Computed values

| Compound | Symmetry | System | Functional | ΔH$_f$ [eV/atom] |
|---|---|---|---|---|
| Hg$_2$ZnO$_3$ | #4 | - | r2SCAN+rVV10 | -0.70 |
| TaMn$_2$Fe$_6$ | #141 | - | r²SCAN | -0.01 |
| PNSe | #29 | spin-unpolarized | r2SCAN+rVV10 | -0.07 |
| LaCu(CO$_3$)$_2$ | #4 | spin-unpolarized | r2SCAN+rVV10 | -1.98 |
| Sc$_2$SnO$_5$ | #14 | spin-unpolarized | r²SCAN | -3.05 |
| Cu$_5$FeSc$_2$Ga$_3$AlO$_{13}$ | #156 | - | r2SCAN+U | -2.08 |
| ScNbOSe$_3$ | #12 | - | r2SCAN+rVV10 | -1.81 |
| Bi$_2$Sb$_2$TeSe$_5$ | #2 | - | r2SCAN+rVV10 | -0.32 |
| MgCoCuZn$_2$As$_3$ | #164 | - | r2SCAN+rVV10 | -0.16 |
| ScTaCo$_4$Al$_2$ | #123 | - | r²SCAN | -0.49 |
| SrNi5P3 | Cmcm | - | r²SCAN | -0.76 |
| MgPd$_5$P$_4$ | #58 | - | r2SCAN+rVV10 | -0.47 |
| MoBe$_{12}$ | #139 | - | r²SCAN | -0.13 |
| MoRh2Cu | P2/m | - | r²SCAN | -0.16 |
| TaMo2C2 | Pnma | - | r²SCAN | -0.34 |
| CsSbTe$_2$ | #166 | - | r2SCAN+rVV10 | -0.62 |
| Rh$_2$ZrS$_5$ | #63 | - | r2SCAN+rVV10 | -0.98 |
| BaHgGe$_2$O$_6$ | #14 | - | r²SCAN | -1.81 |
| YFeB | P4/nmm | - | r²SCAN | -0.32 |
| Li2Mg9Ni4HfO16 | I4/mmm | - | r²SCAN | -2.51 |
| Y$_2$ScNi$_2$Bi$_5$ | #6 | - | r2SCAN+rVV10 | -0.60 |
| TaNF$_2$ | #26 | - | r2SCAN+rVV10 | -2.48 |
| CaAg$_2$WS$_4$ | #44 | - | r²SCAN | -0.77 |
| Sn$_2$NbSiS$_6$ | #5 | - | r2SCAN+rVV10 | -0.78 |